{"compound": "Ge3Pb5O8", "space_group": "Imm2", "method": "SevenNet-0 (machine-learned potential)", "remark": "doubtful: it relaxed to a cell whose proportions differ from the given one's by over 8%; without LO-TO splitting", "ω_max(Γ) [cm⁻¹]": 529}
{"compound": "rutile CoF2", "system": "constrained to the MnF2 lattice", "method": "PBE+U", "remark": "without LO-TO splitting", "ω_max(Γ) [cm⁻¹]": 417}
{"compound": "SnSiO4", "space_group": "Cmmm, no. 65", "system": "+2.25% [100]/[010] shear strain", "method": "DFT (PBEsol)", "remark": "without LO-TO splitting", "ω_max(Γ) [cm⁻¹]": 826}
{"compound": "Ge7Si", "space_group": "P3m1, no. 156", "system": "uniaxial [11-20] strain of -2.25%, laterally clamped", "method": "DFT (PBEsol)", "remark": "without LO-TO splitting", "ω_max(Γ) [cm⁻¹]": 397}
{"compound": "TiSnPb2O6", "space_group": "P4/mmm, no. 123", "method": "DFT (PBE)", "remark": "without LO-TO splitting", "ω_max(Γ) [cm⁻¹]": 697}
{"compound": "B2 AlRu", "system": "under biaxial strain of +2.4% in the (001) plane, other dimensions fixed", "method": "MACE-MPA-0 (machine-learned potential)", "remark": "without LO-TO splitting", "ω_max(Γ) [cm⁻¹]": 258}
{"compound": "CdSiH3F3", "space_group": "Pmmm", "method": "SevenNet-l3i5 (machine-learned potential)", "remark": "without LO-TO splitting", "ω_max(Γ) [cm⁻¹]": 1090}
{"compound": "Zr2CN", "space_group": "P4/mmm, no. 123", "system": "-1.5% uniaxial strain parallel to [001]", "method": "DFT-LDA", "remark": "without LO-TO splitting", "ω_max(Γ) [cm⁻¹]": 567}
{"compound": "ZnMgO2", "space_group": "P4/mmm, no. 123", "system": "-1.5% uniaxial strain parallel to [100]", "method": "DFT (PBEsol)", "remark": "without LO-TO splitting", "ω_max(Γ) [cm⁻¹]": 489}
{"compound": "NbScP2I2", "space_group": "Pm, no. 6", "method": "PET-OMAD-S+D3(BJ) (machine-learned potential)", "remark": "without LO-TO splitting", "ω_max(Γ) [cm⁻¹]": 395}
{"compound": "AuCa2As", "space_group": "Fm-3m, no. 225", "system": "under biaxial strain of +3% in the (110) plane, other dimensions fixed", "method": "DFT (PBEsol)", "remark": "without LO-TO splitting", "ω_max(Γ) [cm⁻¹]": 185}
{"compound": "Ga2Te5", "space_group": "I4/m, no. 87", "method": "DFT (PBEsol)", "remark": "without LO-TO splitting", "ω_max(Γ) [cm⁻¹]": 227}
{"compound": "CuAl", "space_group": "P-6m2", "system": "-0.75% uniaxial strain along [0001]", "method": "DFT (PBE)", "remark": "without LO-TO splitting", "ω_max(Γ) [cm⁻¹]": 307}
{"compound": "cubic perovskite PbKCl3", "method": "MACE-MPA-0 (machine-learned potential)", "remark": "without LO-TO splitting", "ω_max(Γ) [cm⁻¹]": 125}
{"compound": "PdBr2", "space_group": "C2/c, no. 15", "method": "PBE+D3(BJ)", "remark": "without LO-TO splitting", "ω_max(Γ) [cm⁻¹]": 260}
{"compound": "LaRuSi", "space_group": "P4/nmm", "system": "-4.5% biaxial strain in the (001) plane, other dimensions held", "method": "SevenNet-0 (machine-learned potential)", "remark": "without LO-TO splitting", "ω_max(Γ) [cm⁻¹]": 327}
{"compound": "Pb2CdSe3", "space_group": "P-3m1", "method": "MACE-MPA-0 (machine-learned potential)", "remark": "without LO-TO splitting", "ω_max(Γ) [cm⁻¹]": 163}
{"compound": "Hf2Si3CGe4", "space_group": "R3m", "method": "PET-MAD-S 1.6 (machine-learned potential)", "remark": "without LO-TO splitting", "ω_max(Γ) [cm⁻¹]": 741}
{"compound": "AlGa5N4As2", "space_group": "P3m1, no. 156", "method": "PET-MAD-S 1.6 (machine-learned potential)", "remark": "without LO-TO splitting", "ω_max(Γ) [cm⁻¹]": 742}
{"compound": "rutile SnO2", "system": "under biaxial strain of +1.5% in the (110) plane, other dimensions fixed", "measured": "unstrained SnO2 (rutile, P42/mnm): highest zone-centre phonon 776 cm⁻¹ (single crystal, B2g, Raman)", "method": "PET-MAD-S 1.6+D3(BJ) (machine-learned potential)", "remark": "without LO-TO splitting", "ω_max(Γ) [cm⁻¹]": 736}
{"compound": "PtP2", "space_group": "P-3m1, no. 164", "method": "PBE+D3(BJ)", "remark": "without LO-TO splitting", "ω_max(Γ) [cm⁻¹]": 318}
{"compound": "WC-type NbN", "system": "under biaxial strain of +1% in the (0001) plane, other dimensions fixed", "method": "DFT-LDA", "remark": "without LO-TO splitting", "ω_max(Γ) [cm⁻¹]": 541}
{"compound": "1T-HfSe2", "space_group": "P-3m1, no. 164", "method": "DFT-LDA", "remark": "without LO-TO splitting", "ω_max(Γ) [cm⁻¹]": 221}
{"compound": "AlInSb2", "space_group": "R3m, no. 160", "system": "uniaxial [0001] strain of -3%, laterally clamped", "method": "DFT (PBE)", "remark": "without LO-TO splitting", "ω_max(Γ) [cm⁻¹]": 312}